RPA@r2SCAN predicts that 2H-SiC (space group P6₃mc, No. 186) (wurtzite starting geometry) has a total energy with respect to the P63mc structure of 2.77 meV/atom.